Calculated properties

Within r²SCAN, Ti4Ag3Au5 (Imm2) is found to have a density of states within about 0.4 eV of the Fermi energy of 0.409 states/eV per atom.
Within r²SCAN+rVV10, W2Ru3Pt (P1) is found to have a density of states within about 0.4 eV of the Fermi energy of 0.891 states/eV per atom.